DFT results

Task: estimate the r²SCAN result for an O atom (bonded to 1 In and 2 Ga at 1.90 to 2.11 Å) in a-InGaZnO4 (cooling rate 3 K/ps) (defect-free quenched configuration #1) (remark: such values missed their lab check; a learned potential made the glass).
Answer: ¹⁷O quadrupolar coupling constant C_Q 4.05 MHz and electric-field-gradient (EFG) asymmetry η 0.57